WC run on Ti4Ta2AlCrC4 in P-6m2, #187, 1 + 1 superlattice finished: magnetization M = 0.21 Bohr magnetons per atom
revPBE run on Pd2Fe2CoPtNi2 in Pmmm, #47, 2 + 2 superlattice finished: magnetization M = 1.30 Bohr magnetons per atom
DFT-r2SCAN run on intermetallic RuCoNi in P3m1, #156 finished: magnetization M = 0.97 Bohr magnetons per atom
MS2 run on NiClBr, two-dimensional (2D) nanosheet, two layers, parallel, Cl over Ni finished: magnetization M = 0.67 Bohr magnetons per atom
DFT-HSE06 run on MgFeS2O8 in C2/m, #12, 1 + 1 superlattice finished: magnetization M = 0.33 Bohr magnetons per atom
PBE0 run on gadolinium yttrium oxide (GdYO3) in P3m1, #156 finished: magnetization M = 1.40 Bohr magnetons per atom
DFT-PBE run on MnCoPt2Pd2Ni2 in Pmmm, #47, 2 + 2 superlattice finished: magnetization M = 1.02 Bohr magnetons per atom
PBE+D3(BJ) run on MoVS2Te2 in P3m1, #156 finished: magnetization M = 0.12 Bohr magnetons per atom
PBE+D3(BJ) run on WVS2Te2 in P3m1, #156 finished: magnetization M = 0.12 Bohr magnetons per atom
PW91 run on indium manganese aluminum oxide (In2MnAlO6) in P-6m2, #187, 1 + 1 superlattice finished: magnetization M = 0.38 Bohr magnetons per atom
DFT (LDA) run on RuPtIr2Co2 in Pm, 2 + 2 superlattice (remark: doubtful) finished: magnetization M = 0.45 Bohr magnetons per atom
AM05 run on face-centered cubic cobalt metal finished: magnetization M = 1.69 Bohr magnetons per atom; vs measured: saturation moment per atom 1.7 μB (fcc, bulk phase value)
rSCAN run on manganese bismuth telluride (MnBi2Te4), two-dimensional (2D) nanosheet finished: magnetization M = 0.71 Bohr magnetons per atom
HSE06+D3(BJ) run on LaCeBr6 in P-6 finished: magnetization M = 0.12 Bohr magnetons per atom
DFT (LDA) run on CoO2, sheet finished: magnetization M = 0.32 Bohr magnetons per atom
DFT-PBE run on intermetallic CoRhNi2Cu2 in Pmm2, #25, 1 + 1 superlattice finished: magnetization M = 0.62 Bohr magnetons per atom